First-principles data

| compound | space group | method | calculated band gap [eV] |
|---|---|---|---|
| RhNb₄Ta₅ | P4/mmm | r2SCAN | 0.0 |
| UTh₂Sr₃N₆ | C2/m | r2SCAN | 0.0 |
| HfSc₂Li₂S₆ | C2/m | r2SCAN | 1.8 |
| Y6Sb2TeSe3 | C2/m | HSE06 | 0.0 |
| Cr₂Mn₃Si₃O₁₂ garnet | - | HSE06 | 4.6 |
| TcZnF₆ | P3̄1c | HSE06 | 4.4 |
| V₂NiS₅ | Cmcm | HSE06 | 0.0 |
| MoY₆O₁₂ | R3̄ | GW (G0W0@r²SCAN) | 4.3 |